HSE06 predicts that the (010) face of Cd2HgSe2Te [No. 8] (6.6 Å thick film) has a theoretical lowest direct band-gap energy E_dir of 1.952 eV.
HSE06 gives a slab cut parallel to the (110) plane of RuIr8 (~12 Å thick ({100} of the parent cubic lattice)) a work function Φ of 5.67 eV.
r2SCAN gives Se_Br in NaCaClBr2 [No. 63] (1 in every 12 substituted) a total magnetization of the cell of 1 Bohr magnetons and a maximum local spin moment of 0.691 Bohr magnetons.
r2SCAN gives a (11-20) film of TlCdInBr6 (about 10 Å thick, with I for the outermost Br) a VBM depth below vacuum of 6.82 eV.
SCAN+rVV10 gives Pb substituting for Ga (site 1 of 3) in GaAlAs2 [P3m1] (1 in 12) (remark: doubtful: the moment doesn't fit the electron count, so bands are partly filled on this k-mesh) a theoretical HOMO-LUMO gap of 0.000 eV.
PET-OMat-S (machine-learned potential) gives AlGaIn6N6As2 [No. 8] (remark: doubtful: it includes the strain energy of another functional's geometry) a heat of formation of -0.04 eV per atom.
SOGGA gives Al_Zn (site 5 of 5) in ordered Cd0.375Zn0.625O [No. 156] (1 in every 15 substituted) (remark: doubtful: it includes the strain energy of another functional's geometry) an energy of substitution of -3.44 eV.
r2SCAN predicts that V_Ga^{×} in ZrIn2Ga [No. 139] (36-atom cell, μ_i = μ_i(pure element)) has an E_form of 1.95 eV.